monoclinic HfO2 with a fluorinated (001) face carrying bridging fluorine at an areal density of 7.6 nm⁻², N atom (bonded to 2 C and Hf) of intact adsorbed HfCp(NMe2)3, adsorbate coverage of 0.95 per nm² by HSE06 ΔSCF on r²SCAN+rVV10 geometries (remark: its lab check passed, but had no case like this; one of several forms of this termination; the surface is metastable, as it has a lower form) → N 1s binding energy (referenced to the vacuum level of the adsorbate-free surface, calibrated to one measured line) 403.45 eV
clean β-Si3N4(10-10) slab, surface N atom (bonded to 3 Si; 2.0 Å below the adsorbate-free surface's top heavy atom) beside reacted acetic acid (split into C2H3O2 (on Si) and H (on N)), adsorbate coverage of 0.76 per nm² by r²SCAN ΔSCF on r²SCAN+rVV10 geometries (remark: its lab check passed, but had no case like this; other products may be lower) → N 1s binding energy (referenced to the vacuum level of the adsorbate-free surface, calibrated to one measured line) 403.13 eV, ΔBE(N 1s) vs. the substrate peak -0.38 eV, initial-state term of ΔE_B(N 1s) relative to the substrate line -0.38 eV, screening component of the substrate-referenced nitrogen 1s binding-energy shift 0.00 eV
low-cristobalite SiO2(101) covered with NH2 at an areal density of 4.9 nm⁻², surface N atom (bonded to H and Si, and to Al of the adsorbate; level with the adsorbate-free surface's top heavy atom) beside the adsorbed product of the step N-H* + AlCl3 → N-AlCl2* + HCl, adsorbate coverage of 0.61 per nm² by r²SCAN ΔSCF on r²SCAN+rVV10 geometries (remark: its lab check passed, but had no case like this; one of several forms of this termination; the surface is metastable, as it has a lower form; the product may have lower forms) → N 1s binding energy (referenced to the vacuum level of the adsorbate-free surface, calibrated to one measured line) 401.89 eV
AlN(0001), with three F for every four top Al atoms, N atom (bonded to 2 C and Hf; one of 2 alike) of intact adsorbed Hf(NMe2)4, coverage 1.00 per nm² by HSE06 ΔSCF on r²SCAN+rVV10 geometries (remark: its lab check passed, but had no case like this; the slab has an unscreened polarization field; partly dissociated, with a bond stretched by over 18%; the slab's own field lowers the top's lines by roughly 0.55 eV against the substrate's; a bond of the surface opens) → N 1s binding energy (referenced to the vacuum level of the adsorbate-free surface, calibrated to one measured line) 403.51 eV, ΔBE(N 1s) vs. the substrate peak 0.03 eV
NH-terminated TiN(111) (1 ML of NH on the sites of the next N layer), surface N atom (bonded to 2 Ti; accepting an H bond from O; level with the adsorbate-free surface's top heavy atom) beside reacted O3 (split into HO2 (with H from the slab, on Ti) and O (on Ti)), adsorbate coverage of 1.08 per nm² by r²SCAN ΔSCF on r²SCAN+rVV10 geometries (remark: its lab check passed, but had no case like this; an idealized termination; other products may be lower) → N 1s binding energy (referenced to the Fermi level, calibrated to one measured line) 395.33 eV, ΔBE(N 1s) vs. the substrate peak -1.89 eV, initial-state term of ΔE_B(N 1s) relative to the substrate line -1.96 eV, screening component of the substrate-referenced nitrogen 1s binding-energy shift 0.07 eV